Computed values

An O atom (in a molecule with no bond to the surface; bonded to H and C; donating an H bond to O) of intact adsorbed CF3COOH on amorphous Al2O3 surface with OH at an areal density of 7.2 nm⁻² (coverage 0.90 × 10¹⁴ cm⁻²) was studied in r2SCAN ΔSCF on r2SCAN+rVV10 geometries (remark: its lab check passed, but had no case like this; one small patch, and a learned potential made the glass; the surface is metastable, as it has a lower form; at best metastable, as a reacted form is lower), where its oxygen 1s ionisation energy referred to the adsorbate-free surface's vacuum level after calibration against a single measured line equals 538.53 eV, its O 1s binding energy shift relative to the substrate peak equals 2.50 eV, its O 1s BE shift from the substrate line (initial-state part only) equals 1.82 eV and its final-state term of ΔEB(O 1s) relative to the substrate peak equals 0.68 eV. (1,3-cyclohexadiene)(p-cymene)ruthenium adsorbed on a full inhibitor layer of acetic acid (bound by AcOH + OH* → C2H3O2* + H2O; 0.7 per nm²) on methyl-terminated amorphous SiO2 with residual OH (2.8 Si-CH3 and 1.4 OH per nm²), a model of SiOCH (A = 1.45 nm² per cell) was studied in transition-state theory on rev-vdW-DF2//r2SCAN+rVV10 (remark: not checked against measurements; one patch of a glass that a learned potential made; the slab may have a lower form; with estimated vibrations), where its log10 of the first-order rate constant for molecular desorption in s⁻¹ at 150 °C equals 12.0. R3m InGaZnO4 with Sn substituted for 4% of the Ga atoms (4.9×10²⁰ cm⁻³) (crystal with separate Ga and Zn layers, neutral dopants in a periodic supercell, undoped r2SCAN lattice parameters, without SOC) was studied in LAK on r2SCAN geometries (remark: not checked against measurements), where its folding-corrected band slope dE/dk at the Fermi surface relative to the undoped band's equals 1, its unfolded spectral weight at the Fermi level equals 95 %, its Sn-derived fraction of the band at the Fermi level EF equals 3.4 % and its projection of the pristine host band onto the atom the dopant replaces, at the Fermi surface equals 0.7 %. Hf0.5Zr0.5O2 (polar orthorhombic, Pca2_1) co-doped with Y on 6.25% and Ge on 3.12% of cation sites, with charge-compensating vacancies on 1.56% of the O sublattice (stress-free, one Zr15Hf14Y2GeO63 SQS, monodomain, 1 = long axis, 3 = polarization direction with fluorite as the nonpolar reference) was studied in DFT (LDA) (remark: not checked against measurements), where its elastic stiffness constant C11 equals 361 GPa, its elastic stiffness constant C22 equals 398 GPa, its elastic stiffness constant C33 equals 391 GPa, its elastic stiffness constant C23 equals 138 GPa, its elastic stiffness constant C13 equals 124 GPa and its elastic stiffness constant C12 equals 155 GPa. The reaction H* + H* → H2(g) (recombinative desorption) at the two atoms of one dimer (Ge-H and Ge-H) on H-covered Si(001)-2×1, with its top two layers of Ge (2.36 nm² cell) was studied in HSE06-D3(BJ)//r2SCAN+rVV10 with a ωB97M-V cluster correction (remark: r2SCAN+rVV10 missed its lab check on barriers; a higher saddle may lie on the way; a lower path may exist; other bonds change too; the surface rearranged as it relaxed), where its barrier height equals 2.53 eV and its reverse barrier from the adsorbed products equals 1.13 eV. a wurtzite GaN(0001) capacitor with N-terminated WN(0001) electrodes under short-circuit boundary conditions (NiAs-structure WN strained onto a film of 8 cation planes, atomically abrupt contacts, single-domain state, plane numbering follows the polarization direction) was studied in r2SCAN+rVV10 (remark: not checked against measurements; an electrode reconstructed), where its mean net Bader charge on the cations of cation layer 1 equals 1.59 e, its mean net Bader charge on the cations of cation layer 2 equals 1.61 e, its mean net Bader charge on the cations of cation layer 3 equals 1.62 e, its mean net Bader charge on the cations of cation layer 4 equals 1.62 e, its mean net Bader charge on the cations of cation layer 5 equals 1.62 e and its mean net Bader charge on the cations of cation layer 6 equals 1.62 e. A free-standing 1.09 nm thick (111) film of cubic RuSi [Pm-3m] (atomic layers: 13, termination: Si on both faces) was studied in PBEsol + non-self-consistent spin-orbit coupling on rescaled r2SCAN geometries, where its g(EF), electronic density of states per atom at the Fermi level equals 0.188 states/(eV atom). the gas-phase ion-pair formation e⁻ + GeH3(NMe2) → GeH3⁻ + NMe2⁺ + e⁻ was studied in r2SCAN-D4//ωB97X-D3(BJ) (remark: not checked against measurements; a ground state's spin is unsure; the ion is taken intact, though it has a lower isomer), where its thermodynamic threshold energy at 0 K equals 9.76 eV. the I2 stacking fault on (0001) in a random wurtzite Zn0.833Cd0.167O alloy (in the absence of segregation) was studied in DFT (r2SCAN) (remark: this method missed its lab check), where its stacking-fault energy γSF equals 69.7 mJ/m². Within r2SCAN + Boltzmann transport, hcp Ru(10-10) roughened by 0.5 monolayer of its own atoms on random lattice sites (mean of 2 samples, cut with its top layer 0.78 Å above the next, 92 Å² surface cell) (remark: this method missed its lab check) is found to have a diffuse scattering fraction 1 - p (0 for specular scattering) of 0.833, a Δρ·d per surface, thick-film limit, averaged over current directions of 5.63 μΩ cm nm, a dρ/d(1/t) per surface in the thick-film limit, J ∥ [1-210] of 7.77 μΩ cm nm and a dρ/d(1/t) per surface in the thick-film limit, J ∥ [0001] of 3.50 μΩ cm nm. the reaction Al(EtCp)(CH3)* → Al(EtCp)* + CH3* on Al-terminated RuAl(100) was studied in harmonic transition-state theory on r2SCAN+rVV10//rev-vdW-DF2 (remark: the same calculation in rev-vdW-DF2 missed its lab check on barriers), where its log10 of the rate constant of the forward reaction in s⁻¹ at 200 °C equals -3.6, its log10 of the rate constant of the forward reaction in s⁻¹ at 300 °C equals -0.6, its log10 of the rate constant of the forward reaction in s⁻¹ at 400 °C equals 1.5 and its log10(k_rev/s⁻¹) at 300 °C, per site at unit coverages equals 2.7. Within DFT (r2SCAN), a Ga atom (neighbours O at 1.79, 1.84, 1.85 and 1.90 Å; nearest metal Zn at 2.79 Å) in amorphous In-Ga-Zn oxide (In:Ga:Zn = 5:1:6) (defect-free, quenched sample 2) (remark: not checked against measurements; a learned potential made the glass) is found to have an initial-state Ga 1s core-level shift (CLS) from the mean Ga binding energy in the defect-free film of -0.17 eV. P on Si's site next to interstitial N in 4H-SiC [P63mc] (4H polytype, charge +1, spin 1/2, on the quasi-cubic site of Si, about C1 symmetry, nucleus: Si with 1 N at 1.72 Å and 3 C at 1.84 to 1.91 Å, 2.53 Å from the atom with the most spin, mean of 2 alike) was studied in hybrid DFT (HSE06) (remark: the isotropic part lacks core polarization), where its isotropic hyperfine interaction with the ²⁹Si nucleus equals -71.2 MHz and its A_dip(²⁹Si) (A∥ = A_iso + 2A_dip) equals -5.10 MHz. Al-site Na in monoclinic ordered Ga0.125Al0.875N [Cm] (ordered alloy, Wyckoff position 2a, coordinated by 4 N at an average distance of 1.90 Å) was studied in DD-RSH-CAM (remark: a lower state may be missing), where its (2−/1−) CTL above the VBM equals 2.50 eV and its (2−/1−) CTL below the CBM equals 3.49 eV. Within rev-vdW-DF2//r2SCAN+rVV10, the reaction N-H* + Mo(NMe2)4 → N-Mo(NMe2)3* + HNMe2 (Mo(NMe2)4 = tetrakis(dimethylamido)molybdenum) on AlN(0001) with every outermost Al atom capped, 75% by NH2 and 25% by NH3 (A = 1.00 nm² per cell) (remark: not checked against measurements; the polar slab has an unscreened field) is found to have an overall reaction energy, separated reactants to separated products (annealed surface) of -0.14 eV. Fe in an interstitial position in GaN (spin-5/2 defect with charge +3 in a roughly C_3v configuration) was studied in PBEsol on HSE06 geometries, where its total spin population on the Fe atoms equals 3.46 electrons, its total spin population on the Ga atoms equals 0.14 electrons and its total spin population on the N atoms equals 1.40 electrons.